Calculated properties

AgCdAlTe3 [Cm]
functional: HSE06
Nv*K* for holes (HSE06): 1.6
minimum effective mass of holes over all directions at the HSE06 level: 0.17 m_0
maximum effective mass of holes over all directions with the HSE06 hybrid functional: 3.35 m_0
smallest HSE06 direct gap between the top two valence bands near the band edge: 0.30 eV
assured hole complexity factor calculated with the HSE06 hybrid functional: 1.6
assured HSE06 hole DOS effective mass: 0.55 m_0

La1 Te3 Y1 [Cmcm]
functional: HSE06
Nv*K* for holes (HSE06): 1.0
minimum effective mass of holes over all directions at the HSE06 level: 0.22 m_0
maximum effective mass of holes over all directions with the HSE06 hybrid functional: 0.60 m_0
smallest HSE06 direct gap between the top two valence bands near the band edge: 0.20 eV
assured hole complexity factor calculated with the HSE06 hybrid functional: 1.0
assured HSE06 hole DOS effective mass: 0.38 m_0

N2 Sr1 Zn2 [P-3m1]
functional: HSE06
Nv*K* for holes (HSE06): 2.3
minimum effective mass of holes over all directions at the HSE06 level: 0.62 m_0
maximum effective mass of holes over all directions with the HSE06 hybrid functional: 1.33 m_0
smallest HSE06 direct gap between the top two valence bands near the band edge: 0.00 eV
assured hole complexity factor calculated with the HSE06 hybrid functional: 2.3
assured HSE06 hole DOS effective mass: 1.30 m_0

half-Heusler ThPtSn
functional: HSE06
Nv*K* for holes (HSE06): 3.9
minimum effective mass of holes over all directions at the HSE06 level: 0.48 m_0
maximum effective mass of holes over all directions with the HSE06 hybrid functional: 0.48 m_0
smallest HSE06 direct gap between the top two valence bands near the band edge: 0.00 eV
assured hole complexity factor calculated with the HSE06 hybrid functional: 1.9
assured HSE06 hole DOS effective mass: 0.75 m_0

Al4 Cd1 S1 Sb4 [R3m]
functional: HSE06
Nv*K* for holes (HSE06): 1.7
minimum effective mass of holes over all directions at the HSE06 level: 0.20 m_0
maximum effective mass of holes over all directions with the HSE06 hybrid functional: 9.39 m_0
smallest HSE06 direct gap between the top two valence bands near the band edge: 0.21 eV
assured hole complexity factor calculated with the HSE06 hybrid functional: 1.7
assured HSE06 hole DOS effective mass: 0.42 m_0

Al1 Cu2 In1 S3 Se1 [P1]
functional: HSE06
Nv*K* for holes (HSE06): 1.9
minimum effective mass of holes over all directions at the HSE06 level: 0.51 m_0
maximum effective mass of holes over all directions with the HSE06 hybrid functional: 2.34 m_0
smallest HSE06 direct gap between the top two valence bands near the band edge: 0.02 eV
assured hole complexity factor calculated with the HSE06 hybrid functional: 1.9
assured HSE06 hole DOS effective mass: 1.52 m_0

Al1 As1 Cd1 Se1 [R3m]
functional: HSE06
Nv*K* for holes (HSE06): 1.0
minimum effective mass of holes over all directions at the HSE06 level: 0.35 m_0
maximum effective mass of holes over all directions with the HSE06 hybrid functional: 1.42 m_0
smallest HSE06 direct gap between the top two valence bands near the band edge: 0.12 eV
assured hole complexity factor calculated with the HSE06 hybrid functional: 1.0
assured HSE06 hole DOS effective mass: 0.47 m_0

Al1 B1 Cu2 Te4 [I-4]
functional: HSE06
Nv*K* for holes (HSE06): 1.0
minimum effective mass of holes over all directions at the HSE06 level: 0.38 m_0
maximum effective mass of holes over all directions with the HSE06 hybrid functional: 0.48 m_0
smallest HSE06 direct gap between the top two valence bands near the band edge: 0.01 eV
assured hole complexity factor calculated with the HSE06 hybrid functional: 1.0
assured HSE06 hole DOS effective mass: 0.45 m_0

Mg1 Se4 Zn3 [I-42m]
functional: HSE06
Nv*K* for holes (HSE06): 1.9
minimum effective mass of holes over all directions at the HSE06 level: 0.77 m_0
maximum effective mass of holes over all directions with the HSE06 hybrid functional: 0.78 m_0
smallest HSE06 direct gap between the top two valence bands near the band edge: 0.00 eV
assured hole complexity factor calculated with the HSE06 hybrid functional: 1.9
assured HSE06 hole DOS effective mass: 1.19 m_0

layered hexagonal MgMoN2
functional: HSE06
Nv*K* for holes (HSE06): 1.2
minimum effective mass of holes over all directions at the HSE06 level: 0.33 m_0
maximum effective mass of holes over all directions with the HSE06 hybrid functional: 1.01 m_0
smallest HSE06 direct gap between the top two valence bands near the band edge: 0.77 eV
assured hole complexity factor calculated with the HSE06 hybrid functional: 1.2
assured HSE06 hole DOS effective mass: 0.47 m_0

Ag2 Cd1 Ge1 Se3 Te1 [Cm]
functional: HSE06
Nv*K* for holes (HSE06): 1.3
minimum effective mass of holes over all directions at the HSE06 level: 0.19 m_0
maximum effective mass of holes over all directions with the HSE06 hybrid functional: 2.76 m_0
smallest HSE06 direct gap between the top two valence bands near the band edge: 0.16 eV
assured hole complexity factor calculated with the HSE06 hybrid functional: 1.3
assured HSE06 hole DOS effective mass: 0.52 m_0

Be1 Mg1 P4 Sn2 [I-4]
functional: HSE06
Nv*K* for holes (HSE06): 1.3
minimum effective mass of holes over all directions at the HSE06 level: 0.51 m_0
maximum effective mass of holes over all directions with the HSE06 hybrid functional: 0.63 m_0
smallest HSE06 direct gap between the top two valence bands near the band edge: 0.05 eV
assured hole complexity factor calculated with the HSE06 hybrid functional: 1.3
assured HSE06 hole DOS effective mass: 0.65 m_0

BaAg2GeS4 [I-42m]
functional: HSE06
Nv*K* for holes (HSE06): 1.0
minimum effective mass of holes over all directions at the HSE06 level: 0.50 m_0
maximum effective mass of holes over all directions with the HSE06 hybrid functional: 0.83 m_0
smallest HSE06 direct gap between the top two valence bands near the band edge: 1.34 eV
assured hole complexity factor calculated with the HSE06 hybrid functional: 1.0
assured HSE06 hole DOS effective mass: 0.57 m_0

Al1 Cu2 In1 S4 [I-4]
functional: HSE06
Nv*K* for holes (HSE06): 2.0
minimum effective mass of holes over all directions at the HSE06 level: 1.22 m_0
maximum effective mass of holes over all directions with the HSE06 hybrid functional: 1.55 m_0
smallest HSE06 direct gap between the top two valence bands near the band edge: 0.04 eV
assured hole complexity factor calculated with the HSE06 hybrid functional: 2.0
assured HSE06 hole DOS effective mass: 2.29 m_0

Ag2HgSnSe2S2 [C2]
functional: HSE06
Nv*K* for holes (HSE06): 0.9
minimum effective mass of holes over all directions at the HSE06 level: 0.81 m_0
maximum effective mass of holes over all directions with the HSE06 hybrid functional: 0.89 m_0
smallest HSE06 direct gap between the top two valence bands near the band edge: 0.05 eV
assured hole complexity factor calculated with the HSE06 hybrid functional: 0.9
assured HSE06 hole DOS effective mass: 0.81 m_0

Mg3Hg2Se5 [I-4m2]
functional: HSE06
Nv*K* for holes (HSE06): 1.2
minimum effective mass of holes over all directions at the HSE06 level: 0.67 m_0
maximum effective mass of holes over all directions with the HSE06 hybrid functional: 20.89 m_0
smallest HSE06 direct gap between the top two valence bands near the band edge: 0.09 eV
assured hole complexity factor calculated with the HSE06 hybrid functional: 1.2
assured HSE06 hole DOS effective mass: 1.11 m_0